bare monoclinic ZrO2(-111), surface Zr atom (bonded to 6 O, and to O of the adsorbate; 1.3 Å below the adsorbate-free surface's top heavy atom) beside intact adsorbed AlMe2(OiPr), coverage 0.75 per nm² | r2SCAN ΔSCF on r2SCAN+rVV10 geometries (remark: its lab check passed, but had no case like this; less sure for a transition metal in a compound) | ΔE_B(Zr 3d5/2) relative to the substrate line: 0.06 eV | initial-state Zr 3d5/2 chemical shift referenced to the substrate signal: -0.01 eV | final-state contribution to the Zr 3d5/2 core-level shift relative to the substrate peak: 0.07 eV
substitutionally C-doped InAlP₂ (P-4m2, 1.56% of P sites, 3.4×10²⁰ cm⁻³), ordered alloy supercell, periodic charge-neutral doping, pristine r2SCAN lattice constants | r²SCAN (remark: not checked against measurements) | average relative change in lattice parameter for an unconstrained cell: -0.243 % | Δc/c upon cell relaxation: -0.104 % | lattice strain perpendicular to the c axis upon cell relaxation: -0.312 % | linear lattice strain per unit dopant concentration: -7.14 Å^3 | computed strain-only band gap change ΔE_g on doping: -0.020 eV